Q: What does ωB97M-V//ωB97X-D3(BJ) give for gaseous BMeCl (name: chloro(methyl)boron) (remark: not checked against measurements)?
A: The ionisation energy (vertical) is 7.90 eV, the vertical electron affinity EA_v is 0.23 eV, the adiabatic electron affinity Eea is 0.68 eV and the vertical detachment energy (VDE) of the anion is 1.22 eV.

Q: What does PBEsol on rescaled r2SCAN geometries give for a suspended 0.64 nm diameter [001]-oriented nanowire of dinickel silicide (Pnma) (wire stoichiometry Ni14Si7, 21 atoms in the 1D unit cell) (remark: this method missed its lab check on elements' work functions)?
A: The work function is 4.72 eV.

Task: estimate the HSE06 on r2SCAN geometries result for an O atom (bonded to 3 In; 2.79 Å from the defect) at an O vacancy holding one H (charge +1; as H on metal; the missing O was bonded to 1 In, 1 Ga and 1 Zn; nearest metals Zn at 1.9 Å, In at 2.1 Å, Ga at 2.7 Å, Zn at 3.4 Å and Zn at 3.4 Å) in low-density amorphous structure of InGaZnO4 at 5.53 grams per cubic centimetre (remark: such values missed their lab check; a learned potential made the glass; includes a lasting rearrangement of the glass).
Answer: ¹⁷O quadrupole coupling constant (C_Q) 3.40 MHz

Task: estimate the harmonic transition-state theory on rev-vdW-DF2 result for the reaction Co(CH3CH(CH2)NC(CH3)NCH(CH3)CH3)(iPr-amd)* → Co(iPr-amd)* + CH3CH(CH2)NC(CH3)NCH(CH3)CH3* on Co/Si-terminated CoSi(100) (iPr-amd: N,N'-diisopropylacetamidinate) (remark: this method missed its lab check on barriers; the barrier may be far too high, as the path may not begin at the reactant's lowest pose; an earlier saddle may be higher; no saddle was found on the path).
Answer: log10 of the forward rate constant in s⁻¹ at 200 °C 5.2, log10 of the forward rate constant in s⁻¹ at 300 °C 6.8, log10 of the forward rate constant in s⁻¹ at 400 °C 8.0 and log10(k_rev/s⁻¹) at 300 °C, per site at unit coverages -0.2

Task: estimate the r2SCAN+rVV10 result for a free-standing (-101) film of 8 cation layers cut from monoclinic (P21/c) Hf0.5Zr0.5O2 (Hf and Zr in alternate planes, with 5 H2O taken up on each face per 35 Å² cell) (remark: not checked against measurements).
Answer: E_rel w.r.t. monoclinic P21/c bulk and H2O(g) at 0 K -247.7 meV per cation

Q: What does r2SCAN-D4//PBE0-D3(BJ) give for the gas-phase reaction RuHCl2 → RuCl + HCl (remark: not checked against measurements; spin-orbit coupling is treated only roughly)?
A: The ΔH_rxn at 298 K is 242.1 kJ/mol.

Q: What does a collision-limit estimate on ωB97M(2)//PBE0-D3(BJ) give for the gas-phase reaction MgCp(OtBu) → MgCp + OtBu (remark: not checked against measurements)?
A: The log10 of an upper bound on the high-pressure rate constant in s⁻¹ at 200 °C is -24.4, the log10 of an upper bound on the high-pressure rate constant in s⁻¹ at 300 °C is -16.8 and the log10 of an upper bound on the high-pressure rate constant in s⁻¹ at 400 °C is -11.4.

Task: estimate the dielectric-dependent range-separated hybrid r2SCAN result for S_int inside the layer in free-standing Janus MoSSe monolayer (2H phase) (remark: the same atoms are lower as another defect; such values missed their lab check).
Answer: (2+/+) level relative to the valence band maximum 0.12 eV, (2+/+) level's depth below the conduction band minimum 2.47 eV, vacuum-referenced (+2/+1) charge transition level -6.21 eV, (+/0) level relative to the valence band maximum 0.84 eV, (+/0) level's depth below the conduction band minimum 1.75 eV and vacuum-referenced (+1/0) charge transition level -5.49 eV

Q: What does rev-vdW-DF2 give for Mo(C2H5)F4(a) → Mo(C2H4)F4(a) + H(a) on the Mo(110) facet?
A: The d(C–H) at the transition state for the bond being cleaved is 1.50 Å, the imaginary frequency of the transition state (magnitude, rigid slab) is 984 1/cm, the q_Bader(ads) at the TS is -1.82 e and the ZPVE correction to the forward barrier height is -0.16 eV.

Q: What does HSE give for Cl on O's site in amorphous In2O3 (at an O site originally bonded to In at 2.05 Å, In at 2.11 Å, In at 2.20 Å, In at 2.23 Å) (remark: a learned potential made the glass; not checked against measurements; one site in one model; the ion has left its site, so it's more like an interstitial near a neutral vacancy)?
A: The (+/-) level's depth below the conduction band minimum is -0.99 eV.

Task: estimate the ωB97X-D3(BJ) result for gaseous GeH3(SH)⁺ (doublet, cation of: (sulfanyl)germane).
Answer: stockholder (Hirshfeld) charge on Ge 0.46 e, Hirshfeld charge on each terminal H atom bonded to the central Ge 0.01 e, sum of Hirshfeld atomic charges over the SH fragment 0.52 e, Hirshfeld spin population ρ_spin(Ge) 0.03, Hirshfeld ρs per terminal H at the central Ge 0.02 and Hirshfeld spin population on the sulfanyl ligand 0.93

Q: What does rev-vdW-DF2 give for the reaction SiHF3* → SiHF2* + F* on Si-terminated hexagonal MoSi2(10-11) (remark: this method missed its lab check)?
A: The activation barrier relative to the adsorbed reactant is 0.96 eV and the apparent activation barrier, referenced to the gas-phase reactant is 0.72 eV.

Task: estimate the PW6B95-D3(BJ)//ωB97X-D3(BJ) result for the gas-phase ligand exchange MoCl4 + SiH3N(CH3)2 → Mo(N(CH3)2)Cl3 + SiH3Cl (remark: not checked against measurements).
Answer: activation enthalpy at 298 K relative to the separated reactants on the triplet surface -11.2 kJ/mol

Q: What does PBEsol on HSE06 geometries give for substitutional Al adjacent to an interstitial Co atom (Al_Si–Co_i) in diamond cubic elemental silicon (Fd-3m) (charge 0, spin 1, about C3v symmetry, nucleus: Si with 4 Si at 2.35 to 2.36 Å, 4.48 Å from the atom with the most spin, mean of 6 alike) (remark: the isotropic part lacks core polarization)?
A: The isotropic hyperfine interaction with the ²⁹Si nucleus is -5.08 MHz and the axial spin-dipolar term b of the ²⁹Si A-tensor (A∥ = a_iso + 2b) is -1.13 MHz.

Task: estimate the ωB97M-V without VV10//ωB97X-D3(BJ) result for gaseous MoH2F (name: fluorodihydridomolybdenum).
Answer: electric dipole moment 2.12 D

Q: What does GGA-PBEsol give for N_i at the C54-TiSi2(001)/TiN(111) CSL interface (Ti-terminated TiN) (one solute per 1.38 nm² of interface, 7:19 surface-cell match, rotation angle 4.2°, TiN under -3.1% and -3.6% in-plane strain, a shortest, c longest) (remark: the same calculation in r2SCAN missed its lab check; an idealized interface, with no sites tried inside the TiN; the host has moments that may be an artifact; the interface was relaxed in a higher electronic state; the conductor would break within itself first)?
A: The change in Griffith work of interfacial separation per solute atom (Rice-Wang, negative if embrittling), solute on the TiSi2 fracture surface is 0.06 eV.

Q: What does r²SCAN give for a Ga atom (bonded to 5 O; 3.03 Å from the defect) at interstitial H (charge +1; as a hydroxyl; nearest metals In at 2.4 Å, Ga at 2.5 Å, Ga at 2.6 Å, Ga at 2.8 Å and Ga at 3.0 Å) in amorphous indium gallium zinc oxide with an atomic ratio of In:Ga:Zn = 1:4:1 (remark: not checked against measurements; a learned potential made the glass; without the cell's charged background, about 0.2 eV higher per unit of positive charge; with the core hole its sign may differ)?
A: The Ga 1s XPS binding energy shift (initial-state approximation) referenced to the mean of all Ga sites in the defect-free film is -0.21 eV and the initial-state gallium 1s core-electron binding energy minus that of the same atom without the defect is 0.13 eV.

Q: What does HSE06 + Boltzmann transport with a constant mean free path give for Li8Pb3 (R-3m) (r2SCAN structure) (remark: the same calculation in r2SCAN missed its lab check; so anisotropic that a polycrystal's value can lie far from the mean)?
A: The Hall carrier density at 295 K from the absolute value of the average Hall coefficient is 7.37 ×10²² cm⁻³ and the Hall mobility per nm of mean free path at 295 K is 0.339 cm2/V·s.

Q: What does GGA-PBEsol give for polar orthorhombic (Pca21) ZrO2 with Sm on 12.5% of the cation sites and compensating vacancies on 3.12% of the O sites (unstressed, disorder represented by a single Zr28Sm4O62 quasirandom cell) (remark: a more distorted form of the stress-free polar phase is lower)?
A: The εr^S (static, mean) is 28.7, the ε11^S (static, a = long axis) is 22.1, the κ along b (static, fixed strain) is 28.6 and the static dielectric constant along the polar c axis at fixed strain is 35.2.

Q: What does r²SCAN give for Ni at the Σ5 [001] symmetric tilt grain boundary with (210) boundary plane in fcc Cu (substitutional (Cu replaced), solute loading 3.5 atoms per nm²) (remark: the solute's site lies off the boundary plane)?
A: The minimum Ni-Cu internuclear distance is 2.39 Å, the QTAIM (Bader) atomic charge of the Ni solute is -0.08 e and the change in grain boundary normal expansion with respect to the clean boundary is -0.06 Å.

Q: What does PBE0-D3(BJ)/SMD//B3LYP-D4 give for the aqueous cleavage of the Si-C bond of SiF3-CH3 (a cluster model of a low-k organosilicate) by HF (1 further explicit water, etchant at 1 mol/L, associative path) (remark: this method missed its lab check; the change with temperature is unreliable)?
A: The decadic logarithm of the Eyring–Polanyi rate per bond in s⁻¹ at 80 °C with etchant at 1 mol dm⁻³ is -9.6.

Q: What does HSE give for Mo replacing Al (Mo_Al) in normal spinel magnesium aluminium oxide?
A: The zero-phonon energy for electron capture at a centre of charge +1 is 3.92 eV, the reorganisation energy λ for electron capture by a centre of charge +1 is 1.11 eV, the mean phonon energy Eph for capture of an electron by the +1 charge state is 90 meV, the lower bound on the Huang–Rhys factor S for electron capture in charge state +1 is 12.3, the classical energy barrier to non-radiative electron capture by the defect in charge state +1 is 1.79 eV and the luminescence band maximum for radiative capture of an electron by the defect with charge +1 is 2.82 eV.

Task: estimate the GGA-PBEsol result for tetragonal (P42/nmc) HfO2 with Sc on 6.25% of the cation sites and compensating vacancies on 1.56% of the O sites (clamped to the polar phase's (001) plane at -3% biaxial strain, in its own lowest orientation, one quasi-random Hf30Sc2O63 cell) (remark: the same calculation in r2SCAN+rVV10 missed its lab check).
Answer: relative energy with respect to the ferroelectric Pca2_1 film 21.8 meV per formula unit

Task: estimate the CCSD(T)//ωB97X-D3(BJ) result for the gas-phase dissociative ionization e⁻ + IrF(CO) → IrF + CO⁺ + 2 e⁻ (remark: not checked against measurements; includes a large, rough spin-orbit shift).
Answer: thermochemical onset at 0 K 16.76 eV

Q: What does binary-encounter-Bethe (BEB) theory on Hartree-Fock orbitals with an ωB97M-V threshold give for gaseous IrOBr (name: bromooxoiridium) (remark: not checked against measurements; Hartree-Fock's electronic state may differ from DFT's)?
A: The k_ion (Maxwellian electrons, kBT = 2 eV) is 2.1e-16 m³/s, the k_ion (Maxwellian electrons, kBT = 3 eV) is 1.8e-15 m³/s, the k_ion (Maxwellian electrons, kBT = 5 eV) is 1.3e-14 m³/s and the k_ion (Maxwellian electrons, kBT = 10 eV) is 6.7e-14 m³/s.

Task: estimate the GGA-PBEsol result for Pd5CdP (P4/mmm) (crystal structure from r2SCAN).
Answer: resistivity–mean free path product for transport along a, constant-λ approximation 17.3 ×10⁻¹⁶ Ω m², (ρ₀λ)_c, constant mean free path 12.5 ×10⁻¹⁶ Ω m² and constant-mean-free-path ρλ (harmonic mean over the three principal axes) 15.4 ×10⁻¹⁶ Ω m²

Task: estimate the B2GP-PLYP-D3(BJ)//ωB97X-D3(BJ) result for gaseous AlMe2(OSiMe3) (name: dimethyl(trimethylsiloxo)aluminium) (remark: not checked against measurements; the ion is at best metastable).
Answer: adiabatic electron affinity Eea -0.03 eV and vertical detachment energy (VDE) of the anion 0.87 eV

Task: estimate the HSE06 ΔSCF on r2SCAN+rVV10 geometries result for a C atom (bonded to 3 H and C; the lower in binding energy of 2 such; one of 3 alike) of gaseous (tert-butylimido)tris(diethylamido)niobium (Nb(NtBu)(NEt2)3) (molecule in vacuo) (remark: its lab check passed, but lacked some of these elements).
Answer: C 1s core-electron binding energy (CEBE) relative to vacuum after calibration to a single measured line 289.77 eV and ΔEB(C 1s) relative to C bound to 4 H in CH4(g) -1.07 eV

Q: What does r2SCAN ΔSCF on r2SCAN+rVV10 geometries give for a surface Hf atom (bonded to 6 O, and to O of the adsorbate; 1.8 Å below the adsorbate-free surface's top heavy atom) beside intact adsorbed MoO2Cl2 on OH-terminated m-HfO2(-111) (terminal OH: 2.3 nm⁻², bridging OH: 2.3 nm⁻²) (adsorption density 0.76 nm⁻²) (remark: its lab check passed, but had no case like this; its calibration, in a metal, may not carry over; less sure for a transition metal in a compound)?
A: The BE(Hf 4f7/2) relative to E_vac of the surface prior to adsorption (single-line experimental calibration) is 21.41 eV.

Task: estimate the r2SCAN+rVV10 result for antipolar orthorhombic HfO2 (space group Pbca) in which lanthanum and aluminum substitute for 6.25% and 6.25% of the cations, respectively, and 3.12% of the oxygen sites are left empty to compensate (unstressed, disorder represented by a single Hf28La2Al2O62 quasirandom cell) (remark: not checked against measurements).
Answer: short lattice constant of the pseudocubic cell 5.027 Å, intermediate axis length of the pseudocubic unit cell 5.096 Å and pseudocubic long-axis length 5.187 Å

Q: What does r2SCAN+rVV10 on r2SCAN geometries give for a single interstitial Cu atom in a-Zn2SiO4 (Fermi level in the centre of the gap) (remark: not checked against measurements; a learned potential made the glass)?
A: The energetically favored charge state is 1 e.

Q: What does r2SCAN+rVV10 give for the (101) surface of α-cristobalite SiO2 at an initial F coverage of 4.9 nm⁻², after substitution of 2 F for each of 0.6 O atoms per nm² (surface area of 1.63 nm² per cell)?
A: The mean Bader charge per added fluorine atom bonded to 1 Si is -0.86 e and the mean F-Si bond distance for added F coordinated to 1 Si is 1.573 Å.